Calculated properties

With PBEsol, we obtain for vacancy-compensated Y-doped Pca2₁ HfO2, Y on 6.25% of cation sites and vacancies on 1.56% of O sites (film orientation (111), biaxial strain -1%, one Hf30Y2O63 SQS, switching path: uniform, polar ↔ spacer layer swap) (remark: not checked against measurements) a polarization switching barrier of 61.7 meV per formula unit, an energy difference between the reversed and initial states at fixed dopant positions of 17.9 meV per formula unit and a Ps along c (ΔP/2) of 51.9 μC/cm2.
Calculations on the polar Pca2₁ phase of HfO2 with 6.25 cat.% Al and H on 3.12% of anion sites (fully relaxed, one Hf30Al2O62H2 SQS, uniform shift-across (SA) switching path through Pbcm, O passing through the cation planes) with LDA (remark: not checked against measurements) yield a polarization switching barrier of 157.6 meV per formula unit, an energy difference between the reversed and initial states at fixed dopant positions of 38.7 meV per formula unit and a Ps along c (ΔP/2) of 72.2 μC/cm2.